Formula  Symmetry  System  Theory  Shortest fluorine-copper distance [Å]  Distance from F to the nearest ideal Cu lattice site [Å]
copper  Fm3̄m  Fᵢ defect, energetically preferred site, F with 6 neighboring Cu  r²SCAN  2.06  1.79